Q: What does r²SCAN+rVV10 give for a C atom (bonded to 3 H and Al, and to W of the surface) of intact adsorbed AlMe2(OiPr) on adsorbate-free W(110) (coverage 0.88 per nm²) (remark: at best metastable, as a reacted form is lower)?
A: The shortest bond length C-H is 1.09 Å, the longest bond length C-H is 1.11 Å, the bond length C-Al is 2.04 Å, the bond length C-W (to the surface) is 2.50 Å and the height above the adsorbate-free surface's top heavy atom is 2.6 Å.